Calculated properties

GaIn2N2As [P3m1], (11-20) facet, 5.4 Å film
functional: PBEsol
average nearest-neighbor distance: 2.102 Å
film thickness (nucleus to nucleus): 4.912 Å
minimum interatomic distance: 1.860 Å